compound  space group  functional  result
YUO4  I41/amd, no. 141  DFT (PBEsol)  a 5.297 angstrom; c lattice constant 10.56 angstrom; mass density 8.760 g/cm³; average distance from each atom to its closest neighbor 2.269 angstrom
ordered Mg0.4Cd0.6S0.2Se0.8  Imm2, no. 44  DFT (PBEsol)  a 4.232 angstrom; length of lattice vector b 21.09 angstrom; c lattice constant 5.974 angstrom; mass density 4.570 g/cm³; average distance from each atom to its closest neighbor 2.553 angstrom
Hf2VS6  R-3, no. 148  rev-vdW-DF2  a 6.063 angstrom; c lattice constant 17.18 angstrom; mass density 5.466 g/cm³; average distance from each atom to its closest neighbor 2.436 angstrom; shortest center-to-vertex distance in the V coordination polyhedron 2.410 angstrom; longest V bond length in the first coordination shell 2.410 angstrom
InGa3Al4Se8  P3m1  HSE06+D3  a 3.778 angstrom; c lattice constant 33.44 angstrom; mass density 4.273 g/cm³; average distance from each atom to its closest neighbor 2.474 angstrom